[DFT (r2SCAN)] MgRhZn (space group Imma): second-order elastic constant C44 = 75.0 GPa, second-order elastic constant C55 = 66.3 GPa, second-order elastic constant C66 = 43.7 GPa
[r2SCAN+rVV10] Tl3AcU2Te6 (space group C2/m): mean net atomic charge of Tl from Bader analysis = 0.48 e, mean net atomic charge of Ac from Bader analysis = 1.86 e, mean net atomic charge of U from Bader analysis = 1.69 e, mean net atomic charge of Te from Bader analysis = -1.12 e